Task: estimate the r2SCAN with HSE06 band edges result for a W interstitial (W_i) in scheelite SrWO4 (remark: further charges may be stable).
Answer: zero-phonon line for electron capture in charge state +3 3.47 eV, reorganisation energy λ for electron capture by a centre of charge +3 0.95 eV, average phonon energy for electron capture in charge state +3 48 meV, lower bound on the Huang–Rhys factor S for electron capture in charge state +3 19.6, classical CC-diagram barrier to nonradiative electron trapping by a defect of charge +3 1.68 eV and photoluminescence peak energy for radiative recombination of a conduction-band electron with the defect in charge state +3 2.52 eV

Task: estimate the r2SCAN meta-GGA result for LaCo2Cu (R-3m).
Answer: Néel point 656 K

Task: estimate the r2SCAN meta-GGA result for ZrAu4 (I4/m).
Answer: absolute value of the nuclear quadrupole coupling constant of gold 71.2 MHz and maximum gold nuclear quadrupole resonance (NQR) frequency 35.6 MHz

Q: What does r2SCAN+rVV10 with HSE06 band edges give for rubidium iodide (100) (Fm-3m) covered by tantalum phosphide (001) (I41md) (remark: this method failed a lab check: a barrier's change between two metals on one substrate)?
A: The electron Schottky barrier is 2.71 eV and the hole Schottky barrier is 1.90 eV.